Calculated properties

A substitutional P impurity at the Se site neighboring a substitutional Re impurity at the W site in 2H-tungsten diselenide in #194 (2H polytype, at the measured lattice, charge 0, Cs symmetry, local vibrational mode: the 2nd highest of 3) was studied in GGA-PBEsol, where its harm. freq. equals 327 cm-1.

A substitutional Mg impurity at the In site neighboring a substitutional N impurity at the P site in indium phosphide (charge -1, C3v symmetry, local vibrational mode: the 2nd highest of 4, 2-fold degenerate) was studied in RPBE at r2SCAN's lattice, where its harmonic vibrational frequency (64-site supercell, single k-point) equals 439 cm-1.

gaseous Zr(iPr)(OMe)3 (name: isopropyltrimethoxozirconium) was studied in G0W0@ωB97X-D3(BJ)//ωB97X-D3(BJ) (remark: not checked against measurements), where its negative of the energy of occupied level 13 relative to vacuum, counted from the highest, degenerate levels grouped equals 15.4 eV, its negative of the energy of occupied level 14 relative to vacuum, counted from the highest, degenerate levels grouped equals 15.4 eV, its negative of the energy of occupied level 15 relative to vacuum, counted from the highest, degenerate levels grouped equals 18.2 eV, its negative of the energy of occupied level 16 relative to vacuum, counted from the highest, degenerate levels grouped equals 21.7 eV, its negative of the energy of occupied level 17 relative to vacuum, counted from the highest, degenerate levels grouped equals 21.8 eV and its negative of the energy of occupied level 18 relative to vacuum, counted from the highest, degenerate levels grouped equals 23.9 eV.

Ru(chd)(CO) adsorbed on Al/Ru-terminated RuAl(110) (chd: 1,3-cyclohexadiene) was studied in rev-vdW-DF2, where its Bader charge on the adsorbate (net) equals -1.00 e, its work function change upon adsorption at one adsorbate per 1.01 nm² equals -0.71 eV and its highest adsorbate normal-mode frequency (harmonic approximation) equals 3094 cm-1.

A Zn atom (bonded to 4 O; 3.85 Å from the defect) at interstitial H (charge -1; as H on metal; nearest metals In at 1.8 Å, Zn at 2.0 Å, In at 2.6 Å, Ga at 3.0 Å and Ga at 3.2 Å) in non-crystalline In–Ga–Zn oxide with [In]:[Ga]:[Zn] = 4:1:1 was studied in r²SCAN (remark: such values missed their lab check; a learned potential made the glass; usually not the lowest form at this charge), where its ⁶⁷Zn quadrupolar coupling constant C_Q equals 23.6 MHz and its electric-field-gradient (EFG) asymmetry η equals 0.24.

the product complex of the gas-phase ligand exchange TiHF3 + SiH4 → TiH2F2 + SiH3F (singlet) was studied in ωB97X-D3(BJ), where its entropy relative to the separated reactants at 298 K and 1 bar equals -123.2 J/(mol K) and its Hirshfeld charge of the first reactant fragment equals -0.16 e.

Within r2SCAN+rVV10 on r2SCAN geometries, cleavage through a sheet of Mn on Co sites in the (111) plane of CoSi2 in Fm-3m (fluorite-type structure, 2.05 Mn per nm² or 1 per 4 primitive cells of the plane, neutral cell, cut between atomic planes 1.53 Å apart, with Si outermost on both sides) (remark: not checked against measurements) is found to have a change in unrelaxed cleavage energy per Mn atom with respect to the pristine crystal of -0.34 eV, a σ_max of the rigid traction–separation curve (estimated at the r²SCAN peak position) of 31.1 GPa and a relative change in peak traction compared with the pure crystal, estimated at the r2SCAN peak opening of -2.4 %.

Within PBEsol ΔSCF on r2SCAN+rVV10 geometries, an N atom (in C7H12NOZr; bonded to 2 C and Zr; accepting an H bond from O) of the adsorbed product of the step O-Zr(C5H5)(NMe2)2* + H2O → O-Zr(C5H5)(NMe2)(OH)* + HNMe2 (earlier: ZrCp(NMe2)3 binds at O-H and loses NMe2 as HNMe2) on hydroxylated hexagonal La2O3(0001) (10.0 OH/nm²) (surface concentration Γ = 0.83 nm⁻²) (remark: not checked against measurements; one of several forms of this termination; the surface is metastable, as it has a lower form; the product may have lower forms; a little less sure, as it converged slowly) is found to have a N 1s core-level binding-energy shift relative to N bonded to 2 C and Zr in gaseous ZrCp(NMe2)3, averaged over 3 such atoms of -1.92 eV.

Within r2SCAN+rVV10//rev-vdW-DF2, the reaction Si3H8* → SiH3SiHSiH3* + H* on Si-terminated tetragonal MoSi2(112) precovered with 6.5 Br per nm² (1.24 nm² cell) (remark: the same calculation in rev-vdW-DF2 missed its lab check on clean surfaces' barriers; the surface itself rearranges; the layer rearranges into a higher form than its reference, and a lower one may exist; the layer has a lower arrangement that the search missed) is found to have an Ea,rev (from separately adsorbed products) of 1.31 eV.

wurtzite CdSe (P63mc) with an I-for-Se substitution level of 2.78%, 4.9×10²⁰ per cm³ (ordered neutral dopants, r2SCAN+rVV10 lattice parameters of the pristine host, spin-orbit coupling neglected) was studied in r²SCAN (remark: not checked against measurements), where its Fermi energy measured from the bottom of the conduction band equals 1.087 eV.

a ferroelectric o-phase (Pca21) ZrO2 (111) layer between two grounded Ru (0001) contacts (6 cation planes thick, hcp Ru strained to fit the film, abrupt single-domain model, polarization counted from cubic fluorite, with 1/2 O removed for each outermost cation at its top interface, polarized away from the top interface, at the interface that the polarization points toward) was studied in r2SCAN+rVV10 (remark: not checked against measurements), where its interfacial separation (outermost film cations to first electrode plane) equals 2.78 Å, its buckling of the first electrode layer equals 0.15 Å, its Bader charge per unit area of the electrode half nearer the interface equals -0.83 e/nm², its mean QTAIM charge of the outermost O atoms in the film equals -1.27 e and its z(outermost O) − z(outermost cations) in the film (z pointing outward) equals 0.78 Å.

A substitutional Si impurity at the Hf site neighboring a substitutional Y impurity at the Hf site in ferroelectric orthorhombic hafnium oxide (charge 0, spin 1/2, about C1 symmetry, nucleus: O with 3 Hf at 2.08 to 2.22 Å and 1 O at 2.19 Å, 2.19 Å from the atom with the most spin) was studied in HSE06 (remark: a lower, rearranged state exists; the electron may be partly the host's own), where its site-projected net spin of p character (PAW sphere) equals 0.299 electrons.

A substitutional F impurity at the O site neighboring a substitutional Zn impurity at the Al site in α-alumina (lowest-energy structure taken separately for each charge) was studied in DD-r2SCAN (remark: not checked against measurements), where its V_rel (q = +1, EF = VBM) equals 7.2 Å3 and its relaxation volume for q = +1, EF at the CBM equals 15.2 Å3.

Within GGA-PBEsol, the band of the symmetric Mo-F stretch of F bonded to Ir and Mo (mixed with the skeletal bend at Mo bonded to five F and Ir; the higher in wavenumber of 2 such; one mode per cell) at the reacting site after the step MoF6 → MoF5* + F* on bare Ir(111) (1.0 nm² cell) (remark: such values missed their lab check in r2SCAN+rVV10; the product may have lower forms) is found to have a harm. freq. of 351 cm-1.

an N vacancy near the interface of SiO2 on GaN(1-100) (6.2 Å into the GaN from interface 1, at a site bonded to 4 Ga) was studied in TASK (remark: one site in one model; the same calculation in HSE06 missed its lab check), where its Hubbard U of the defect level, U_eff, with q = +2 as the middle charge state equals -0.15 eV, its Hubbard U of the defect level, U_eff, with q = +1 as the middle charge state equals 2.61 eV and its Hubbard U of the defect level, U_eff, with q = 0 as the middle charge state equals 0.12 eV.

a free-standing (001) film of 6 cation layers cut from monoclinic (P21/c) HfO2 (2×1 cell, bare, doped with 1 Ba for Hf and 1 O vacancy per 53 Å² cell, dopants in the outermost cation layer) was studied in r2SCAN+rVV10 (remark: not checked against measurements; includes a lasting rearrangement of the host), where its site-averaged barium effective coordination number equals 4.0, its mean distance from Ba to its bonded neighbours equals 2.587 Å, its average q_Bader(Ba) equals 1.60 e, its separation of the closest Ba–V_O pair equals 2.50 Å and its mean change in the vectors of bonds distant from the dopant sites equals 0.02 Å.